First-principles data

At the r2SCAN level, CuAu-I Al0.5Ga0.5As shows an E_mix (ref. AlAs and GaAs, both F-43m) of 3.408 meV atom⁻¹.
At the MACE-MPA-0 (machine-learned potential) level, cubic ordered Al0.75Ga0.25As [P-43m, #215] shows an E_mix (ref. AlAs and GaAs, both F-43m) of -1.956 meV atom⁻¹.